Computed values

r2SCAN-L predicts that ordered Cs<sub>0.5</sub>K<sub>0.5</sub>NaTe [P-3m1] has a volume of 36.7 Å³/atom. SOGGA gives Au<sub>3</sub>GeS<sub>4</sub> [I-42m] a volume of 21.0 Å³/atom. r2SCAN+D3(BJ)-ATM gives AlBa<sub>2</sub>NbO<sub>6</sub> [Fm-3m] (remark: without LO-TO splitting) a top optical phonon of 768 cm-1. GGA-PBEsol gives OSc<sub>6</sub>Sn<sub>2</sub> [P-3m1] a calculated band gap of 0.00 eV.